First-principles data

Within r2SCAN with HSE06 band edges, a P atom occupying a N lattice site (P_N) in Y₂C₃N₆ (R3̄c) (remark: further charges may be stable) is found to have a zero-phonon line for electron capture in charge state +1 of 3.99 eV, a d_FC (electron capture, initial charge state +1) of 0.79 eV, an average phonon energy ⟨ħω⟩ for electron trapping at a defect of charge +1 of 78 meV, a HR factor S, lower limit (e⁻ capture, charge state +1) of 10.2, a classical energy barrier to non-radiative electron capture by the defect in charge state +1 of 3.24 eV and a photoluminescence peak energy for radiative recombination of a conduction-band electron with the defect in charge state +1 of 3.20 eV. A Si atom occupying a Hf lattice site (Si_Hf) in monoclinic HfO₂ was studied in hybrid DFT (HSE06), where its defect magnetic moment μ in the q = +1 state equals 1 Bohr magnetons, its defect magnetic moment μ in the q = 0 state equals 0 Bohr magnetons and its defect magnetic moment μ in the q = -1 state equals 1 Bohr magnetons. Within r2SCAN+rVV10 with HSE06 band edges, a native Te interstitial (Teᵢ) in GaTeCl (Pnnm) (remark: further charges may be stable) is found to have a number of singly occupied orbitals in the +4 charge state of 0.00, a number of singly occupied orbitals in the +3 charge state of 1, a number of singly occupied orbitals in the +2 charge state of 0.00, a number of singly occupied orbitals in the +1 charge state of 1, a number of singly occupied orbitals in the 0 charge state of 0.00 and a number of singly occupied orbitals in the -2 charge state of 0.00. An O vacancy (V_O) in TiGeO₄ (P2₁/c) (4e site (0.35, 0.7, 0.66)) was studied in r2SCAN with HSE06 band edges (remark: further charges may be stable), where its E_ZPL (hole capture, initial charge 0) equals 2.72 eV, its d_FC (hole capture, initial charge state 0) equals 1.27 eV, its avg. phonon energy (h⁺ capture at q = 0) equals 51 meV, its Huang–Rhys factor S (lower bound, hole capture, q = 0) equals 24.8, its classical barrier for nonradiative hole capture in charge state 0 equals 0.41 eV and its free-to-bound emission peak (radiative hole capture, initial q = 0) equals 1.45 eV. The (110) face of Mn₃Cd₂O₈ (C2/m) (terminated by O over O and Cd, from the bulk band edges) was studied in r2SCAN+U, where its IP equals 6.48 eV. The (110) face of Ag₄SiO₄ (P4₂/n) (terminated by Ag over O, from the bulk band edges) was studied in DFT (r2SCAN), where its IP equals 4.75 eV. Within hybrid DFT (HSE06), a C atom occupying a N lattice site (C_N) in orthorhombic ZnGeN₂ (4a site at (0.1, 0.14, 0.39)) is found to have an E(0/-1) - E_VBM of 1.27 eV and an E_CBM - E(0/-1) of 1.98 eV. A Zr atom occupying a Lu lattice site (Zr_Lu) in orthorhombic LuLaO₃ was studied in hybrid DFT (HSE06), where its E(+1/0) - E_VBM equals 5.26 eV, its E_CBM - E(+1/0) equals 1.10 eV, its E(0/-2) - E_VBM equals 5.44 eV, its E_CBM - E(0/-2) equals 0.93 eV, its E(-2/-3) - E_VBM equals 5.65 eV and its E_CBM - E(-2/-3) equals 0.71 eV. A Zn-on-Ga antisite (Zn_Ga) in GaZnAgTe₃ (Cm) (defect formation energy minimized over growth conditions) was studied in r2SCAN+rVV10 with HSE06 band edges, where its energy of formation for net charge 0 with the electron chemical potential at the VBM equals 0.31 eV and its energy of formation for net charge -1 with the electron chemical potential at the VBM equals 0.34 eV. A Mg atom occupying a Cu lattice site (Mg_Cu) in CuLiO (I4/mmm) was studied in r2SCAN with HSE06 band edges, where its full width at half maximum of the emission band at 300 K for hole capture at charge 0 equals 0.29 eV. An Er atom occupying a Ba lattice site (Er_Ba) in BaZrB₂O₆ (R3̄) (defect formation energy minimized over growth conditions) was studied in r2SCAN with HSE06 band edges, where its energy of formation for net charge +1 with the electron chemical potential at the VBM equals -1.83 eV, its energy of formation for net charge 0 with the electron chemical potential at the VBM equals 2.91 eV and its energy of formation for net charge -1 with the electron chemical potential at the VBM equals 8.36 eV. The (101) face of SiTe₂ (I4̄2d) (terminated by a half-occupied layer of Te over Te and Si, from the bulk band edges) was studied in r2SCAN+rVV10, where its EA equals 4.46 eV. The (100) face of Ca (Im3̄m) (terminated by Ca over Ca) was studied in DFT (r2SCAN), where its mean in-plane tensile surface stress equals 0.6 N/m. Within DFT (r2SCAN), the (111̄) face of pseudowollastonite-type SrGeO₃ (terminated by O over GeO, O and 2 Sr, from the bulk band edges) is found to have an EA of 3.03 eV. Within DFT (r2SCAN), the (100) face of Zr₂HfCa₃N₆ (C2/m) (terminated by N over CaZr, N, N and CaHf, from the bulk band edges) is found to have an IP of 3.46 eV. Within DFT (r2SCAN), the (001) surface of ErPt2Si2 (I4/mmm) (ending in Si over 2 Pt) is found to have a workfunction of 4.59 eV. A random solid solution of Ag₀.₅Cu₀.₅AlO₂ (R3̄m) was studied in DFT (r2SCAN), where its avg. NN spacing (Ag–O) equals 2.06 angstrom and its avg. NN spacing (Cu–O) equals 1.91 angstrom. An As-on-Cu antisite (As_Cu) in CuAg₂AsO₄ (P1) (defect formation energy minimized over growth conditions) was studied in r2SCAN with HSE06 band edges (remark: further charges may be stable), where its defect formation energy E^f for a mid-gap Fermi level equals 1.56 eV. The (011̄2) face of IrCoSr₃O₆ (R3̄c) (terminated by a half-occupied layer of SrCo over O) was studied in DFT (r2SCAN), where its change in distance of the outermost Sr atoms from the slab midplane on relaxation equals -0.10 angstrom and its change in distance of the outermost Co atoms from the slab midplane on relaxation equals -0.25 angstrom. C₁₄H₁₆FeN₂O₆ (P2₁/c) was studied in r2SCAN+rVV10, where its monolayer total magnetic moment equals 4 μB per formula unit, its layer thickness between outermost atomic planes equals 6.76 angstrom, its bulk layer spacing d equals 5.52 angstrom and its shortest interlayer contact equals 1.70 angstrom. Within r2SCAN with HSE06 band edges, a F atom occupying a S lattice site (F_S) in NbKS₂ (P6₃/mmc) is found to have a number of singly occupied orbitals in the +1 charge state of 0.00 and a number of singly occupied orbitals in the 0 charge state of 1. The (210) surface of Ba2Sr2Bi2O (I4/mmm) (ending in Ba2Sr2Bi2O over Ba2Sr2Bi2O, from the bulk band edges) was studied in hybrid DFT (HSE06), where its EA equals 2.30 eV. A Si atom occupying a C lattice site (Si_C) in Mg₂C₃ (C2/m) (lattice site 2a (0 0 0), growth environment most favourable for its incorporation) was studied in r2SCAN with HSE06 band edges, where its defect formation energy E^f for a mid-gap Fermi level equals 2.88 eV. Within r2SCAN+rVV10 with HSE06 band edges, Zr on In's site in wurtzite InAs (P63mc) is found to have an E(+1/0) - E_VBM of 0.46 eV and an E_CBM - E(+1/0) of 0.00 eV.